First-principles data

1. Si–O bond cleavage in Si(OH)₃-OGa(OH)₂(H₂O) (gallium silicate cluster model) by HF₂⁻ in aqueous solution, extra explicit waters: 3, etchant: 1 M, mechanism: associative: PBE0-D3(BJ)/SMD//B3LYP-D4 (remark: this method missed its lab check; the metal has fewer neighbors than in many solids, so may react far more easily than its film; the metal may hold too few waters; forms with a further bridge, which can be much lower, were left out) Gibbs energy barrier at 25 °C (largest rise from the reactants or any minimum reached first) 48.2 kJ/mol, log10 of the Eyring rate per bond in s⁻¹ (25 °C, 1 mol/L of etchant) 4.4
2. α-quartz O₂Si in P3₂21, No. 154, substitutional niobium on the silicon site (NbSi), charge -1, spin 1, about C2 symmetry, nucleus: Si with 4 O at 1.58 to 1.63 Å, 3.17 Å from the atom with the most spin, mean of 2 alike: hybrid DFT (HSE06) (remark: the isotropic part lacks core polarization) isotropic ²⁹Si hyperfine coupling a -10.7 MHz, axial ²⁹Si hyperfine coupling b (A∥ = a + 2b) -0.87 MHz
3. N₂H₄* → 2 NH₂* on O-precovered Ru(0001) (11.8 O/nm²), surface cell area 1.02 nm²: RPBE//rev-vdW-DF2 (remark: not checked against measurements) reaction energy (each species adsorbed separately) -0.52 eV
4. La/W co-doped orthorhombic Pbcn HfO₂ with 6.25% La and 3.12% W on the cation sites, 0 GPa, Hf₂₉La₂WO₆₄ quasirandom supercell, single configuration: r²SCAN+rVV10 mean Bader charge of La 2.17 e, mean Bader charge of Hf 2.73 e, mean Bader charge of W 3.16 e, mean Bader charge of O -1.35 e